DFT results

| Crystal | Space group | System | Functional | Remark | Result |
|---|---|---|---|---|---|
| pyrochlore Lu2Ge2O7 | Fd-3m | - | r²SCAN | - | ΔEf -2.88 eV/atom |
| Ir3CuZn4 | I4/mmm | (100) surface, 4.2 Å film | SG4 | doubtful: it includes the strain energy of another functional's geometry | E_surf 1.90 J m⁻² |
| MgZn6O7 | Cm | neutral O vacancy (site 2 of 7), 28-atom cell, from the pure elements | r2SCAN+D3(BJ)-ATM | - | E_f 4.63 eV |
| CoNiInSb | Pmma | - | r²SCAN | - | mean atomic volume 17.2 Å³ per atom |